DFT results

reaction Al(hfac)Cl2* → Al(hfac)Cl* + Cl* on Al/Cu-terminated θ-CuAl2(101), hfac: hexafluoroacetylacetonate by optB88-vdW//rev-vdW-DF2 (remark: the same calculation in rev-vdW-DF2 missed its lab check; the surface itself rearranges; an earlier saddle may be higher) => transition-state energy relative to the adsorbed reactant 0.32 eV
fluorite-type CoSi2 (Fm-3m), Y on Co's site by r2SCAN (remark: not checked against measurements) => P_min, lowest principal value of the elastic dipole tensor P_ij (P > 0 for expansion) 22.8 eV, second-largest principal component of the elastic dipole tensor (positive if the defect expands the lattice) 30.2 eV, maximum eigenvalue of the elastic dipole tensor P_ij (positive = expansive) 31.1 eV
a layer of atomic H on the ferromagnetic Ni(111) surface, 14.7 H atoms/nm² by rev-vdW-DF2 (remark: this method missed its lab check on pure metals) => average H binding energy per atom relative to gas-phase ½ H2, negative when exothermic -0.54 eV
MoCl4 on CO-precovered Mo(321) (7.2 CO/nm²), slab cell with a surface area of 1.11 nm² by rev-vdW-DF2 (remark: the layer rearranges into a higher form than its reference, and a lower one may exist) => d_min(Mo_ads-Mo_surf) 2.50 angstrom, shortest Cl–Mo bond length between adsorbate and surface 2.48 angstrom, longest Mo-Cl bond length in the adsorbate 2.44 angstrom